When substitutional Mg on the Ru site at the Σ3 (112)[1-10] symmetric tilt grain boundary of CsCl-type RuAl (solute on the roomiest Ru site, 0.87 nm² of boundary per solute atom) is calculated with r²SCAN (remark: not checked against measurements; the host has moments that may be an artifact), the bulk-to-segregation-site energy difference for the solute, substitutional in bulk RuAl as reference (negative = exothermic segregation) is -0.33 eV.